{"compound": "orthorhombic U₅O₁₃", "space_group": "Pbcm, No. 57", "method": "r2SCAN+U", "shear modulus [GPa]": 58, "Young's modulus [GPa]": 154}
{"compound": "monoclinic NbSeI₃", "space_group": "P2/c, No. 13", "method": "r2SCAN+rVV10", "density [g/cm³]": 5.33, "energy above competing phases [meV/atom]": 5, "cohesive energy [eV/atom]": 3.40}
{"compound": "Tl2TeSe4", "space_group": "C2/m", "system": "temperature: 300", "method": "Boltzmann equation in PET-MAD, on a structure that the potential relaxed and DFT didn't", "mean width of the phonons, as a share of their frequency, at 300 K by the Boltzmann equation in a learned potential [%]": 9.4}
{"compound": "monoclinic La₂Ag₂O₂Br₅", "space_group": "C2/m, No. 12", "method": "r2SCAN meta-GGA", "volume [Å³/atom]": 25}